Experiment gives NpCl3 (P63/m) a density of 5.56 g/cm³ (hexagonal) and a = 7.405, c = 4.27 Å (hexagonal). PBEsol gives NpCl3 (P63/m, no. 176) a theoretical density of 5.881 g/cm^3, a mean NN distance of 2.856 Å, a unit-cell edge length a of 7.291 Å, a cell length c of 4.212 Å and an avg. NN distance at the Cl site (11 neighbors) of 3.192 Å.